Calculated properties

Compound; Functional; Remark; Result
the reaction Zr(CH3)F3* → ZrF3* + CH3* on Al-terminated D023-ZrAl3(110); rev-vdW-DF2; -; "r(Zr···C) of the scissile bond in the transition structure 3.73 angstrom; abs(ν_imag) at the TS, rigid slab 24 1/cm; net Bader charge of the adsorbate at the transition state -0.87 e; zero-point energy correction to the forward activation energy 0.01 eV"
adsorbed Zr(CH3)2 reacting with adsorbed H to give adsorbed Zr(CH3) plus adsorbed CH4 on the ZrSi2(021) surface (axes c < a < b) terminated by Si; rev-vdW-DF2; "the saddle is only one stage's, and another may be higher; DFT didn't follow the whole path"; "r(Zr···C) of the scissile bond in the transition structure 2.38 angstrom; dTS(C-H), forming bond 1.68 angstrom; abs(ν_imag) at the TS, rigid slab 745 1/cm; net Bader charge of the adsorbate at the transition state 0.44 e; zero-point energy correction to the forward activation energy -0.03 eV"